Calculated properties

Within r2SCAN+rVV10 with PBEsol's Born charges and ε∞, (Ga, W) co-doped rutile TiO2 with 2 Ga and 1 W on Ti sites in 16 formula units (lowest-total-energy arrangement found, relaxed lattice and positions, Fmm2, b ≥ a in ideal rutile axes, uniform single domain at 0 K, cell held fixed) (remark: this method missed its lab check; functionals disagree over twofold along one direction; the cell is polar, so this may be a frozen ferroelectric's response; undoped rutile TiO2 comes out much too soft) is found to have a minimum eigenvalue of the total (electronic + ionic) dielectric tensor of 214, a principal static dielectric constant ε2 (ε1 ≤ ε2 ≤ ε3) of 239 and a maximum static dielectric eigenvalue ε_max of 249.
Within r2SCAN+rVV10//rev-vdW-DF2, the reaction chd* → cyclo[CH2CHCHCHCHCH]* + H* on Ir(111) precovered with 1.9 hfac per nm² (1.61 nm² cell, chd: 1,3-cyclohexadiene, hfac: hexafluoroacetylacetonate) (remark: the same calculation in rev-vdW-DF2 missed its lab check on clean surfaces' barriers) is found to have an activation energy from the adsorbed reactant of 0.41 eV.
Within HSE06, the O_i–F_i complex in zinc blende SiGe (an ordered alloy, charge 0, spin 1/2, about Cs symmetry, nucleus: O with 1 Si at 1.62 Å and 1 Ge at 1.86 Å, part of the defect, 2.61 Å from the atom with the most spin) (remark: this charge is never the stable one; sensitive to the k-mesh) is found to have a l = 1 component of the spin population in the atom's PAW sphere of 0.025 electrons.
An N atom (bonded to 3 Si at 1.64 to 1.70 Å; 4.6 Å from the defect's centre; 3.7 Å into the amorphous Si3N4 from the interface at the N face (000-1) of Al0.25Ga0.75N) at an N vacancy (charge +1; 0.8 Å into the Al0.25Ga0.75N from the interface at the N face (000-1) of Al0.25Ga0.75N) in a stack of Al0.25Ga0.75N/Si3N4 heterostructure formed on the polar surfaces of Al0.25Ga0.75N was studied in r2SCAN ΔSCF on HSE06 geometries (remark: atoms' shifts narrowly missed their lab check; one small model of the interface), where its N 1s core-level shift relative to the same atom in the defect-free structure equals 0.20 eV.
pyridine adsorbed on bare zinc-blende ZnS(110) (coverage 0.82 per nm², intact) was studied in r2SCAN+rVV10, where its surface distortion energy equals 0.26 eV, its adsorbate contribution to the deformation energy equals 0.02 eV, its interaction energy between the distorted adsorbate and distorted surface equals -1.60 eV and its dispersion component of the adsorption energy from the nonlocal correlation functional equals -0.30 eV.
a free-standing (011) film of 8 cation layers cut from polar orthorhombic (Pca21) HfO2 (polar axis c, with 2 × (OH⁻ added on the positive face and H⁺ added on the negative face) per 37 Å² cell) was studied in HSE06 on r2SCAN+rVV10 geometries (remark: not checked against measurements; includes the effect of the field from its faces' net charge; the bare film is only metastable; it may have no barrier to the lower form; only metastable), where its H2O adsorption energy per pair of charges placed on the faces, relative to the clean slab (negative if exothermic) equals -1.379 eV.
Within harmonic transition-state theory on optB88-vdW//rev-vdW-DF2, CH3CH2OH* → CH3CH2O* + H* on Mo(110) precovered with 1.7 C6H6/nm² (A = 1.75 nm²) (remark: the same calculation in rev-vdW-DF2 missed its lab check on clean surfaces' barriers) is found to have a 200 °C forward rate constant, log10(k/s⁻¹) of 13.0, a 300 °C forward rate constant, log10(k/s⁻¹) of 13.0, a 400 °C forward rate constant, log10(k/s⁻¹) of 13.0 and a log10 of the reverse rate constant in s⁻¹ at 300 °C, per site at unit coverages of -2.3.
the breaking of the Y-O bond in a cluster model of Y2O3, YCl2(H2O)-OY(OH)2(H2O), on reaction with HF in the aqueous phase (3 extra explicit H2O, [etchant] = 1 M, incoming ligand coordinates to the metal first) was studied in r2SCAN-D4/SMD//B3LYP-D4 (remark: this method missed its lab check; includes the metal's uptake of water; the metal may hold too few waters; forms with a further bridge, which can be much lower, were left out), where its Gibbs free energy of the intermediate (bond intact, new non-water ligand on the metal) relative to the separated reactants at 25 °C equals -146.3 kJ mol⁻¹, its Gibbs energy at 25 °C of the second transition state, where the yttrium–oxygen bond breaks, referenced to infinitely separated reactants equals -102.8 kJ mol⁻¹ and its G_rel of the product complex (25 °C, reference: infinitely separated reactants) equals -113.8 kJ mol⁻¹.
an intermediate of the gas-phase ligand exchange TaH2Br3 + AlH3 → TaH3Br2 + AlH2Br (singlet, with both the old and the new bonds) was studied in ωB97X-D3(BJ), where its distance between the Al and Br atoms that become bonded in the reaction equals 2.44 Å and its MBO of the Al–Br bond that forms in the reaction equals 0.60.
Within r2SCAN, an In atom (bonded to 4 O; to 5 O without the defect; 2.46 Å from the defect) at an O vacancy with one H 3.3 Å away (charge -1; as H on metal; the missing O was bonded to 3 In and 1 Zn; the metals nearest to the vacant site are In at 1.7 Å, In at 2.1 Å, In at 2.5 Å, In at 2.7 Å and Zn at 3.7 Å) in non-crystalline In–Ga–Zn oxide with [In]:[Ga]:[Zn] = 3:1:2 (remark: such values missed their lab check, which had only other elements; a learned potential made the glass; it may ionize in a larger cell; metals trap two of the electrons, and in HSE06 such forms are almost never as stable as charge +1) is found to have a ¹¹⁵In nuclear quadrupole coupling constant (C_Q) of -292 MHz and an asymmetry parameter of the nuclear quadrupole interaction of 0.81.
scandium on the hafnium site near the interface of a-HfO2 on a-InGaZn4O7 (d = 0.7 Å from interface 1 into a-HfO2, local coordination 5 × O) was studied in HSE06 (remark: one site in one model; a metastable level; this method missed its lab check), where its (0/-1) charge transition level above the VBM of amorphous InGaZn4O7 equals 1.44 eV, its E_CBM(a-InGaZn4O7) − ε(0/-1) equals 1.03 eV, its (0/-1) charge transition level above the VBM of amorphous HfO2 equals 1.16 eV and its E_CBM(a-HfO2) − ε(0/-1) equals 4.39 eV.
Within PBEsol, the band of the antisymmetric C-H stretch of CH3 bonded to C (4 modes per cell) at the reacting site after the step O-H* + Ru(EtCp)(dmpd) → O-Ru(dmpd)* + EtCpH (dmpd = 2,4-dimethylpentadienyl) on SiO2(101) (α-cristobalite, 4.9 single silanols/nm²) (simulation cell of 1.6 nm²) (remark: such values missed their lab check in r2SCAN+rVV10; the product may have lower forms) is found to have a harmonic vibrational frequency (intensity-weighted average) of 3018 cm⁻¹.
Within PBE0-D3(BJ)/SMD//B3LYP-D4, aqueous Sn-O scission with HF2⁻ as the etching species (SnF3-OSn(OH)3 cluster for SnO2) (3 extra explicit H2O, [etchant] = 1 M, incoming ligand coordinates to the metal first) (remark: this method missed its lab check; includes the metal's uptake of water; the metal may hold too few waters; forms with a further bridge, which can be much lower, were left out) is found to have a reactant-complex free energy at 25 °C, referenced to the free reactants of -153.2 kJ mol⁻¹, a Gibbs energy of activation for TS1 measured from the separated reactants (Sn-F formation and H transfer, 25 °C) of -103.3 kJ mol⁻¹, a Gibbs free energy at 25 °C of intermediate Int1 (after the metal binds a new ligand other than water, before bond cleavage) referenced to the infinitely separated reactants of -182.4 kJ mol⁻¹, a Gibbs energy of the second transition state relative to the separated reactants (Sn-F forms, Sn-O breaks and H transfer, 25 °C) of -101.8 kJ/mol, a Gibbs free energy of the second intermediate (bond intact, new non-water ligand on the metal) relative to the separated reactants at 25 °C of -195.1 kJ mol⁻¹ and a ΔG‡ for Sn-O bond cleavage via TS3 measured from the separated reactants at 25 °C of -108.5 kJ mol⁻¹.
Within transition-state theory on r2SCAN+rVV10, the reaction Zn-O + H2O → Zn-OH + H-O of one molecule with one Zn-O bond in glassy ZnSnO3 (attack on Zn in one ZnO4 unit, breaking a representative 2.06 Å bond to O with 3 Zn and 1 Sn neighbors at 86°, 109° and 118° to that bond) (remark: not checked against measurements; a learned potential made the glass; other bonds change too; includes the molecule's move from another atom, where it may react more easily; no tunnelling or back reaction) is found to have a log10 prefactor (s⁻¹, incl. ZPE term, 25 °C) of 12.7, a log10 prefactor (s⁻¹, incl. ZPE term, 400 °C) of 13.0 and a log10 prefactor (s⁻¹, incl. ZPE term, 900 °C) of 13.1.
A surface Ti atom (bonded to H and 10 Ti; 0.2 Å below the adsorbate-free surface's top heavy atom) beside reacted acetylacetone (enol) (split into C5H7O (on Ti), O (on Ti) and H (on Ti)) on bare (0001)-oriented titanium surface (surface coverage 0.84 nm⁻²) was studied in PBEsol ΔSCF on r2SCAN+rVV10 geometries (remark: its lab check passed, but had no case like this; other products may be lower), where its EB(Ti 2p3/2) (EF = 0, calibrated to one experimental line) equals 453.54 eV and its titanium 2p3/2 core-electron binding energy shift (ΔCEBE) from the same level in the substrate equals -0.20 eV.
the first transition state in the aqueous cleavage of the Si-N bond of Si(OH)3-NHSi(OH)3 (a cluster model of silicon nitride) by F⁻ with NH4⁺ (3 further explicit waters, etchant at 1 mol/L, its parts already together, associative path; at this point: Si-F forms) was studied in ωB97M-V/SMD//B3LYP-D4, where its Wiberg bond index of the Si–N bond to the leaving group equals 0.76, its intrinsic atomic orbital partial charge on the central silicon atom equals 1.87 e, its q_IAO(leaving N) equals -1.22 e and its WBI of the forming Si–F bond equals 0.21.
Within r2SCAN+rVV10, an O atom (bonded to Ru, and to Ti of the surface; one of 2 alike) of intact adsorbed RuO4 on TiN(111) slab capped by a complete layer of NH in place of the next N plane (surface coverage 1.08 nm⁻²) (remark: an idealized termination; a bond of the surface opens) is found to have an O–Ru bond length of 1.87 Å, an O–Ti(surf) bond length of 1.92 Å and a height above the topmost non-hydrogen atom of the adsorbate-free surface of 2.4 Å.
Within LAK on r2SCAN geometries, an O atom (bonded to 1 In, 1 Ga and 1 Zn; to 2 In and 1 Ga without the defect; 2.71 Å from the defect) at an O vacancy with one H 2.2 Å away (charge -1; as H on metal; the missing O was bonded to 3 In and 1 Ga; the metals nearest to the vacant site are Ga at 1.6 Å, In at 2.2 Å, In at 2.5 Å, In at 2.5 Å and Ga at 3.4 Å) in non-crystalline In–Ga–Zn oxide with [In]:[Ga]:[Zn] = 2:1:2 (remark: such values missed their lab check; a learned potential made the glass; it may ionize in a larger cell; metals trap two of the electrons, and in HSE06 such forms are almost never as stable as charge +1) is found to have a ¹⁷O quadrupolar coupling constant C_Q of -3.79 MHz.
polar Pca2₁ HfO2 with cation-site fractions of 3.12% Ca and 3.12% Mo (σ = 0, Hf30CaMoO64 SQS (one configuration), lowest path found for P reversal of 32 f.u., no constraint on the path) was studied in HSE06 on r2SCAN+rVV10 geometries, where its calculated bandgap energy (at the transition state) equals 3.65 eV.
Within harmonic transition-state theory on RPBE//rev-vdW-DF2, the reaction Ru(Me-amd)2(CO)2* + O* → Ru(Me-amd)(CO)2* + CH3NC(CH3)(O)NCH3* on Ru(10-15) precovered with 5.9 O per nm² (1.69 nm² cell, Me-amd: N,N'-dimethylacetamidinate) (remark: the layer rearranges into a higher form than its reference, and a lower one may exist; the search may have missed a lower arrangement of the layer; the path's real top is probably higher; only an estimate, as no saddle converged; may be too fast, as any rise to the separated fragments isn't counted) is found to have a log10 k_fwd (s⁻¹ per site, unit coverages) at 200 °C of -2.6, a log10 k_fwd (s⁻¹ per site, unit coverages) at 300 °C of -0.2 and a log10 k_fwd (s⁻¹ per site, unit coverages) at 400 °C of 1.6.
B_i in Ge4SeS3 (#2) (ordered phase of the alloy) was studied in HSE06 (remark: a lower state may be missing; this method missed its lab check), where its charge-state transition level (+3/+1) referenced to the VBM equals 0.42 eV, its charge-state transition level (+3/+1) under the CBM equals 1.22 eV, its charge-state transition level (-2/-3) referenced to the VBM equals 1.13 eV and its charge-state transition level (-2/-3) under the CBM equals 0.50 eV.
Migration of the Cl interstitial in Hf (#194) was studied in RPBE on rescaled r2SCAN geometries (remark: not checked against measurements), where its activation energy for migration in the (001) plane neglecting zero-point energy equals 1.89 eV and its Em in the (001) plane (incl. r2SCAN ZPE) equals 1.86 eV.
Within a mean-field microkinetic model on RPBE//rev-vdW-DF2 (worse than guessing on published processes), thermal (non-plasma) ALD of MoSi2 on the Mo/Si-terminated tetragonal MoSi2(110) surface, MoCl4 first, then SiH3CH3 (doses: 10 Pa for 2 s then 100 Pa for 10 s, with 5 s purges) (remark: this model missed its lab check; saturation is unsure, as dense layers rebuild the surface; no growth of MoSi2, with solid C favoured; that may be false, as this functional puts deposition too far uphill) is found to have a net growth per cycle of molybdenum at a deposition temperature of 100 °C of 0.00 atoms/nm², a net growth per cycle of silicon at a deposition temperature of 100 °C of 0.00 atoms/nm², a net growth per cycle of molybdenum at a deposition temperature of 200 °C of 0.00 atoms/nm² and a net growth per cycle of silicon at a deposition temperature of 200 °C of 0.020 atoms/nm².
graphene-supported Nb_2 cluster (unreacted with the surface) was studied in r2SCAN+rVV10 (remark: this method missed its lab check), where its energy of the heaped or upright form relative to the flat-lying form equals 0.43 eV.